DFT results

HSE predicts that CoAsP (P2$_{1}$/c, monoclinic) has a theoretical least direct gap of 0.82 eV and a theoretical band gap with spin-orbit coupling of 0.72 eV. HSE gives NiFeCl$_{5}$ (C2/c, monoclinic) a theoretical least direct gap of 2.50 eV. HSE predicts that SrAg$_{2}$CuF$_{6}$ (P2$_{1}$/c, monoclinic) has a theoretical least direct gap of 3.87 eV. r2SCAN+U predicts that Gd$_{2}$CrSbO$_{7}$ (Imma, orthorhombic) has a theoretical least direct gap of 2.58 eV and a theoretical band gap with spin-orbit coupling of 2.07 eV.